Calculations on neutral Neᵢ in monoclinic AgAl in P2₁/m (32-atom host supercell, Ag-rich regime) with r²SCAN yield an energy of formation of 4.1 eV.